Computed values

## migration of Cu atoms through the bulk aluminum lattice
DFT (r2SCAN) results
remark: this method missed its lab check
substitutional Cu energy relative to the most stable Cu site there: 0.00 eV
energy of the Cu–vacancy pair on the Al lattice sites above the Cu ground-state configuration there: 0.73 eV